formula	space group	theory	atomic volume [Å^3/atom]
Pb2Sr2NaB3N6	No. 69	PET-OMAD-S (machine-learned potential)	15.0